First-principles data

tetragonal Ba₂NiRh₃Sn₄ (P4̄m2, No. 115) / r²SCAN / quadrupole coupling size (Ni) 3.87 MHz / highest NQR line (Ni) 1.94 MHz
tetragonal Al₂CFe₂Y (P4/mmm, No. 123) / r²SCAN / quadrupole coupling size (Al) 3.17 MHz / highest NQR line (Al) 0.951 MHz / field gradient Vzz (C) 2.46 ×10²¹ V/m² / field gradient's asymmetry (C) 0.08
rhombohedral I₆InLiNa₂ (R3, No. 146) / r2SCAN+rVV10 / quadrupole coupling size (In) 6.59 MHz / highest NQR line (In) 1.10 MHz
monoclinic GaInMg₃ (P2₁/m, No. 11) / r²SCAN / quadrupole coupling size (Ga) 7.36 MHz / highest NQR line (Ga) 3.76 MHz
tetragonal Au₂InSr₂ (P4/mbm, No. 127) / r²SCAN / quadrupole coupling size (In) 96.1 MHz / highest NQR line (In) 16.0 MHz
rhombohedral CMgZr₂ (R3̄m, No. 166) / r²SCAN / quadrupole coupling size (Zr) 28.3 MHz / highest NQR line (Zr) 8.50 MHz / field gradient Vzz (C) 0.14 ×10²¹ V/m² / field gradient's asymmetry (C) 0.00
monoclinic C₁₂H₁₄Cl₂N₂Zn (C2/c, No. 15) / r2SCAN+rVV10 / quadrupole coupling size (Zn) 6.10 MHz / highest NQR line (Zn) 1.70 MHz / field gradient Vzz (Cl) 10.1 ×10²¹ V/m² / field gradient's asymmetry (Cl) 0.35 / quadrupole coupling size (Cl) 20.0 MHz / highest NQR line (Cl) 10.2 MHz
Sr2CaPd4Zn3 (P-4m2) / r²SCAN / quadrupole coupling size (Ca) 2.24 MHz / highest NQR line (Ca) 0.480 MHz
monoclinic BaF₇MgV (P2₁/c, No. 14) / r2SCAN+U / quadrupole coupling size (Mg) 5.08 MHz / highest NQR line (Mg) 1.37 MHz / field gradient Vzz (V) -9.70 ×10²¹ V/m² / field gradient's asymmetry (V) 0.25 / quadrupole coupling size (V) 12.2 MHz / highest NQR line (V) 2.60 MHz
orthorhombic B₄CoHf (Pbam, No. 55) / r²SCAN / quadrupole coupling size (Co) 35.8 MHz / highest NQR line (Co) 7.06 MHz
SrZn2As2 (I4/mmm) / r²SCAN / quadrupole coupling size (Zn) 1.18 MHz / highest NQR line (Zn) 0.353 MHz / field gradient Vzz (As) 2.13 ×10²¹ V/m² / field gradient's asymmetry (As) 0.00 / quadrupole coupling size (As) 16.0 MHz / highest NQR line (As) 7.99 MHz
tetragonal CuIMnO₆ (P4₂nm, No. 102) / r²SCAN / quadrupole coupling size (Mn) 29.5 MHz / highest NQR line (Mn) 8.16 MHz / field gradient Vzz (I) 6.96 ×10²¹ V/m² / field gradient's asymmetry (I) 0.15 / quadrupole coupling size (I) 116 MHz / highest NQR line (I) 34.6 MHz
tetragonal CaHfIr₂Sc (I4̄m2, No. 119) / r²SCAN / quadrupole coupling size (Sc) 12.8 MHz / highest NQR line (Sc) 2.75 MHz / field gradient Vzz (Hf) 11.4 ×10²¹ V/m² / field gradient's asymmetry (Hf) 0.00 / quadrupole coupling size (Hf) 929 MHz / highest NQR line (Hf) 199 MHz
monoclinic Al₂NaO₆P (C2/c, No. 15) / r²SCAN / quadrupole coupling size (Al) 5.96 MHz / highest NQR line (Al) 1.73 MHz / field gradient Vzz (P) -0.22 ×10²¹ V/m² / field gradient's asymmetry (P) 0.30
orthorhombic GeS₂Y₃ (Immm, No. 71) / r²SCAN / quadrupole coupling size (S) 1.13 MHz / highest NQR line (S) 0.566 MHz
hexagonal Ir₂RhY₃Zn₃ (P6̄2m, No. 189) / r²SCAN / quadrupole coupling size (Zn) 6.13 MHz / highest NQR line (Zn) 1.84 MHz